Calculated properties

formula & space group & case & functional & remark & result \\
\hline
CdI2-type MgI2 & P-3m1 & free-standing 2D crystal, 3-layer & PBE+D3 & - & CBM depth below vacuum 2.76 eV \\
CdTeMoO6 & P-421m & free-standing 2D crystal, layer count 1 & PBE+D3(BJ) & - & ionization energy 8.03 eV \\
ordered Hf0.5Zr0.25Ti0.25O2 & P-42m & neutral O interstitial, 24-site supercell, all Δμ = 0 relative to the elemental phases & SevenNet-l3i5 (machine-learned potential) & - & formation energy 2.30 eV \\
Cs2SnBr3Cl3 & Fmm2 & - & PET-OMat-S (machine-learned potential) & - & formation enthalpy -1.56 eV/atom \\
HfTeSe & - & free-standing 2D crystal & r²SCAN+rVV10 & doubtful: it includes the strain energy of another functional's geometry & mixing enthalpy ΔH_mix with respect to HfSe2 and HfTe2 in the same 2D structure 9.919 meV/atom \\
BAs & P-6m2 & Ge substituting for As (site 1 of 2), 25% Ge & PBE & - & calculated energy gap between occupied and unoccupied states 0.000 eV \\
PtNiGeSi & Pmn21 & (100) surface, 5.2 Å thick & PBEsol & - & mean density of states in a window of roughly ±0.2 eV centred on E_F 0.457 states/eV per atom \\
pyrite IrO2 & - & - & LDA & - & mean density of states in a window of roughly ±0.4 eV centred on E_F 0.618 states/eV per atom \\